| formula | case | functional | remark | log10 of the gas pressure in bar at 25 °C | log10 of the gas pressure in bar at 100 °C | log10 of the gas pressure in bar at 400 °C |
|---|---|---|---|---|---|---|
| one oxygen atom introduced into the amorphous Ru50Zr50 structure | cell average, θ = 1/2 at the most stable site, in equilibrium with ideal-gas triplet O2 | PBEsol on rescaled r2SCAN geometries | not checked against measurements; a most stable site has a host atom moved to another place, and a lower one may have been missed; a learned potential made the glass | -152.4 | -120.0 | -62.5 |
| one fluorine atom introduced into the amorphous W4N structure | avg. over cells, lowest-energy site occupancy 1/2, equilibrium with F2 (ideal gas) | r²SCAN | not checked against measurements; a most stable site has a host atom moved to another place, and a lower one may have been missed; the glass itself settled at a site, which makes this unsure; a cell of the glass isn't fully settled; a learned potential made the glass | -71.9 | -55.6 | -27.0 |
| one oxygen atom introduced into the amorphous Mo2C structure | cell average, θ = 1/2 at the most stable site, in equilibrium with ideal-gas triplet O2 | RPBE on rescaled r2SCAN geometries | not checked against measurements; a most stable site has a host atom moved to another place, and a lower one may have been missed; a learned potential made the glass | -56.3 | -43.0 | -19.6 |
| one chlorine atom introduced into the amorphous Ir45Ta55 structure | avg. over cells, lowest-energy site occupancy 1/2, equilibrium with Cl2 (ideal gas) | r²SCAN | not checked against measurements; the glass itself settled at a site, which makes this unsure; a most stable site has a host atom moved to another place, and a lower one may have been missed; a site's energy may be too low, if the glass itself settled; a learned potential made the glass | 35.0 | 29.9 | 20.7 |